DFT results

reaction Ru(dmbd)(CO)3(g) + 15 H2O(g) → Ru(s) + 9 CO2(g) + 20 H2(g), dmbd: 2,3-dimethylbutadiene
functional: r²SCAN+rVV10//rev-vdW-DF2
remark: this method missed its lab check, putting depositions too far uphill
electronic energy change of the reaction, ΔE: 8.28 eV
ΔG at 200 °C with each gas at 1 bar: -1.75 eV
ΔG at 300 °C with each gas at 1 bar: -3.10 eV
ΔG at 400 °C with each gas at 1 bar: -4.50 eV

reaction MoO2Br2(g) + CH3OH(g) → Mo(s) + HCHO(g) + O2(g) + 2 HBr(g)
functional: rev-vdW-DF2
remark: this method missed its lab check, putting depositions too far uphill
electronic energy change of the reaction, ΔE: 6.65 eV
ΔG at 200 °C with each gas at 1 bar: 5.10 eV
ΔG at 300 °C with each gas at 1 bar: 4.84 eV
ΔG at 400 °C with each gas at 1 bar: 4.59 eV

the reaction 1/2 [RhCl3]2(g) + 1/2 B2H6(g) → Rh(s) + BCl3(g) + 3/2 H2(g)
functional: optB88-vdW//rev-vdW-DF2
remark: this method missed its lab check, putting depositions too far uphill
electronic energy change of the reaction, ΔE: -2.96 eV
ΔG at 200 °C with each gas at 1 bar: -3.88 eV
ΔG at 300 °C with each gas at 1 bar: -4.04 eV
ΔG at 400 °C with each gas at 1 bar: -4.19 eV

the reaction Ir(cod)Cp(g) + 26 HCOOH(g) → Ir(s) + 39 CO(g) + 43/2 H2(g) + 13 H2O(g), cod: 1,5-cyclooctadiene
functional: RPBE//rev-vdW-DF2
remark: this method missed its lab check, putting depositions too far uphill
electronic energy change of the reaction, ΔE: 34.30 eV
ΔG at 200 °C with each gas at 1 bar: -4.03 eV
ΔG at 300 °C with each gas at 1 bar: -10.64 eV
ΔG at 400 °C with each gas at 1 bar: -17.27 eV

the reaction Ni(dmap)2(g) + 6 SiH2Cl2(g) → NiSi2(s) + 2 CH3N(CH3)CH2C(CH3)O(g) + 4 SiHCl3(g) + 5 H2(g), dmap: 1-dimethylamino-2-propoxide
functional: rev-vdW-DF2
remark: this method missed its lab check, putting depositions too far uphill
electronic energy change of the reaction, ΔE: -0.54 eV
ΔG at 200 °C with each gas at 1 bar: -3.61 eV
ΔG at 300 °C with each gas at 1 bar: -4.14 eV
ΔG at 400 °C with each gas at 1 bar: -4.69 eV